Simulation summary

r2SCAN+rVV10 gives the (001) surface of MgCdSn2P4 (I-4) a surface energy of 0.93 J/m2.